{"formula": "the reaction Mo((CH3)3CN)2Cl2* → Mo((CH3)3CN)Cl2* + (CH3)3CN* on Mo(110) precovered with 9.1 CO per nm²", "case": "1.75 nm² cell", "xc": "rev-vdW-DF2", "remark": "this method missed its lab check on clean surfaces' barriers; the surface itself rearranges; the layer rearranges into a higher form than its reference, and a lower one may exist; it may split as it lands; a ligand has nearly left the adsorbed molecule; the barrier may be far too high, as the path may not begin at the reactant's lowest pose; only an estimate, as no saddle converged", "activation energy (Ea) relative to the adsorbed reactant state [eV]": 1.50}
{"formula": "the reaction CCHC* → CHC* + C* on Ir(211) precovered with 5.5 O per nm²", "case": "1.09 nm² cell", "xc": "rev-vdW-DF2", "remark": "this method missed its lab check on clean surfaces' barriers", "activation energy (Ea) relative to the adsorbed reactant state [eV]": 1.43, "reverse barrier referenced to the products adsorbed separately [eV]": 1.95, "transition-state energy relative to that on the clean surface, both referenced to the gas phase [eV]": 0.87}
{"formula": "Rh(CH₂CHCH₂)₃* → Rh(CH₂CHCH₂)₂* + CH₂CHCH₂* on CO-precovered Rh(111) (7.6 CO/nm²)", "case": "1.57 nm² of surface per periodic cell", "xc": "RPBE//rev-vdW-DF2", "remark": "an adsorbed state may be short-lived; the path may rise further; only an estimate, as no saddle converged; the reactant is unbound in this method, so this means little", "activation energy (Ea) relative to the adsorbed reactant state [eV]": 0.51}
{"formula": "CH₃CH(CH₃)OH* → CH₃CH(CH₂)OH* + H* on Ru(0001) with 3.1 Me-amd per nm²", "case": "1.59 nm² cell, Me-amd: N,N'-dimethylacetamidinate", "xc": "optB88-vdW//rev-vdW-DF2", "remark": "the same calculation in rev-vdW-DF2 missed its lab check on clean surfaces' barriers; the barrier may be too high, as the path starts above the reactants' lowest state", "activation energy (Ea) relative to the adsorbed reactant state [eV]": 1.35, "ETS relative to the gas-phase reactant [eV]": 0.81}